* orthorhombic TaPt2 [Cmcm, no. 63], (001) slab, 7.1 Å film: hybrid DFT (HSE06) computed band gap 0.00 eV
* Zr6MoRh [I4/mmm]: DFT (r2SCAN) computed band gap 0.00 eV
* KIrS2 [R3m], (11-20) surface, 12.9 Å film: hybrid DFT (HSE06) computed band gap 1.31 eV
* cubic YMo4Cu3O12 [Im-3, no. 204]: DFT (r2SCAN) computed band gap 0.00 eV
* orthorhombic LaPdGaAl2 [Imm2, no. 44]: hybrid DFT (HSE06) computed band gap 0.00 eV
* monoclinic Cs2HOCl [P21/m, no. 11]: HISS computed band gap 5.82 eV
* MnPdO4 [C2/m], sheet, 2 layers: mTASK (remark: not the ground state) computed band gap 1.82 eV
* trigonal NaLiZnO2 [P3m1, no. 156]: DFT (PBEsol) computed band gap 1.63 eV